Computed values

Within PBE+D3(BJ), a 2D slab of monoclinic BiLiBr₄ in C2/m (2L) is found to have an ionization potential of 6.95 eV.